Computed values

Li2Au5 (C2/m), (100) surface, 9.4 Å film | PBE (remark: doubtful: it includes the strain energy of another functional's geometry) | surface energy per unit area 0.6 J/m2
Pb3SSeTe(010) slab (Imm2, orthorhombic), 9.5 Å thick film | PBE | average nearest-neighbour interatomic distance 2.953 Å | film thickness (nucleus to nucleus) 6.525 Å | smallest interatomic separation 2.843 Å
cubic niobium(IV) carbide(001) slab, 8.9 Å thick film | PBE (remark: doubtful: it includes the strain energy of another functional's geometry) | surface energy per unit area 1.3 J/m2 [measured: NbC (Fm-3m): mean surface energy 2.35 J/m²]
Cd2MgSeTe2(11-20) slab (P3m1, trigonal), 4.5 Å thick film | PBE | surface energy per unit area 0.2 J/m2
K6Cl5Br (P2/m), (110) surface, 11.8 Å film | PBE | surface energy per unit area 0.4 J/m2
HfFeGe (P31m, trigonal), neutral V_Ge defect (next to 3 Fe and 6 Hf), pure-element reservoirs, 27-atom supercell | PBEsol (remark: doubtful) | defect formation enthalpy ΔH_f 3.6 eV
VMo2ReS8, 2D sheet | rev-vdW-DF2 | electron affinity 4.5 eV
lead zirconate titanate 50/50(010) slab (Amm2, orthorhombic), 16.1 Å thick film | MACE-MPA-0+D3(BJ) (machine-learned potential) | surface energy per unit area 1.0 J/m2
Ta3NbV2N6 (P3, trigonal) | revTPSS | DOS near E_F (about ±0.4 eV) 0.196 states/eV per atom
SrCaTe2 (P4/mmm, tetragonal) | r²SCAN | E_form -2.0 eV/atom
Na3Cl2Br(11-20) slab (P-6m2, hexagonal), 4.0 Å thick film | PBE | ionisation energy 7.0 eV
InAl2N3 (P3m1, trigonal), neutral V_N defect (site 2 of 6), supercell size: 36 atoms | vdW-DF-C09 | theoretical width of the largest electronic gap close to E_F 1.311 eV | theoretical energy separation between the highest filled and lowest empty states 0.000 eV